Simulation summary

Compound & Symmetry & Method & Width of the hyperbolic frequency range [eV] & Average imaginary part of the interband relative permittivity (800–2500 nm) \\
\hline
LaIr5 & P6/mmm & r2SCAN & 0.00 & 66 \\
LaSc₅Ir₄ & P4/mmm, #123 & r2SCAN & 0.00 & 60 \\